formula; symmetry; system; method; remark; ideal compressive strength (estimated at r2SCAN's peak strain) [GPa]
GaSb; F-43m; in compression along [100], other stresses relaxed; HSE06 on r²SCAN geometries; not checked against measurements; 6.39
cubic BAs; F-43m; under [110] uniaxial compressive stress; HSE06 on r²SCAN geometries; "not checked against measurements; a rough estimate, from a coarse k-mesh"; 83.8